non-polar orthorhombic (Pbcn) HfO2 with S on 6.25% of the anion sites, stress-free, Hf32O60S4 cell by HSE06 on r²SCAN+rVV10 geometries (remark: not checked against measurements) -> calculated band gap (counting any defect levels) 4.73 eV
bulk crystalline Al0.86B0.14N with a wurtzite lattice, ordered alloy with zigzag chains of the rarer cation, stress-free by HSE06 on r²SCAN+rVV10 geometries (remark: not checked against measurements) -> calculated band gap 5.92 eV